r²SCAN+rVV10//rev-vdW-DF2 run on Ir(C2H4)Cl2 adsorbed on the Ir (111) facet (remark: the same calculation in rev-vdW-DF2 missed its lab check; some starts fell apart, so it may be short-lived) finished: formation energy (against Ir(s), CH4(g), HCl(g) and H2(g)) = 0.26 eV
rev-vdW-DF2 run on Al(dmap) adsorbed on Ni(111), dmap: 1-dimethylamino-2-propoxide (remark: this method missed its lab check) finished: formation energy (against Al(s), CH4(g), H2O(g), NH3(g) and H2(g)) = 1.29 eV
optB88-vdW//rev-vdW-DF2 run on AlH(CF3COCHCOCF3) adsorbate on the (111) facet of Rh, hfac: hexafluoroacetylacetonate (remark: the same calculation in rev-vdW-DF2 missed its lab check) finished: formation energy (against Al(s), H2O(g), CH4(g), HF(g) and H2(g)) = 5.05 eV
RPBE//rev-vdW-DF2 run on Nb(CH2)* on Si-terminated NbSi2(10-12) (remark: the same calculation in rev-vdW-DF2 missed its lab check) finished: formation energy (against Nb(s), CH4(g) and H2(g)) = 0.99 eV
HSE run on V_O containing one H in a-InGaZnO4, mean over 5 sites with 3 In + 1 Zn around the site, Fermi level at the conduction band minimum, against ½O2 and ½H2 (remark: a learned potential made the glass; not checked against measurements; some of its traps are shallow in r2SCAN, and may ionise in a larger cell) finished: formation energy (charge -1) = 4.72 eV
rev-vdW-DF2 run on Mo(C6H6) on the Si-precovered (9.7 atoms nm⁻²), Si-terminated tetragonal MoSi2(112) surface, 1.24 nm² cell (remark: this method missed its lab check on clean surfaces; the surface itself rearranges; the layer rearranges into a lower form than its reference; the layer has a lower arrangement that the search missed) finished: formation energy (against Mo(s), CH4(g) and H2(g)) = 4.67 eV, change in adsorption energy from the clean surface (positive if weaker) = 0.20 eV
RPBE//rev-vdW-DF2 run on Ti(CH3)Br3 adsorbed on Al-terminated γ-TiAl(110) (remark: the same calculation in rev-vdW-DF2 missed its lab check) finished: formation energy (against Ti(s), HBr(g), CH4(g) and H2(g)) = -3.96 eV
HSE run on O interstitial close to the Si(110)/SiO2 interface, 7.9 Å into the Si from interface 1, bonded to 2 Si at charge 0, Fermi level at the VBM of Si, against O2 molecules (remark: one site in one model; not checked against measurements) finished: formation energy (charge 0) = -2.59 eV